crystal  symmetry  theory  result
SnCl4·2H2O  #60  r²SCAN+rVV10 shifted to the HSE06 gap  RI (long-wavelength limit) 1.71; electronic dielectric constant 2.94; index of refraction n for 589 nm light 1.74; birefringence in the long-wavelength limit 0.103; birefringence at 589 nm 0.109; Abbe value 38
Cs2WBr4F2  C2/m  r²SCAN+U+rVV10  distance between the nearest tungsten and fluorine atoms 1.94 Å; distance between the nearest tungsten and bromine atoms 2.57 Å; distance between the nearest cesium and fluorine atoms 3.02 Å
VP5O15  #7  r²SCAN+rVV10  computed min. direct gap 0.78 eV
CaLa2Cu4Si4  Immm  r2SCAN meta-GGA  450 nm reflectance 41 %; 550 nm reflectance 42 %; 633 nm reflectance 49 %; 650 nm reflectance 51 %